According to PBEsol, the (110) surface plane of aluminum antimonide (4.4 Å film) has an ionization energy of 5.19 eV. Experiment gives it an ionisation energy of 5.15 eV (single crystal, (110) face, photoelectric threshold).